According to r²SCAN+rVV10, Ag1 Sn2 Th1 (I4/mmm) has a net magnetic moment μ of 0.00 μB/atom.
At the DFT-r2SCAN level, YHf3N4 (R-3m) shows a net magnetic moment μ of 0.00 μB/atom.
At the DFT-HSE06 level, GaS2 (P-1) shows a net magnetic moment μ of 0.00 μB/atom.
At the DFT-r2SCAN level, MgSn(BO3)2 (R-3) shows a net magnetic moment μ of 0.00 μB/atom.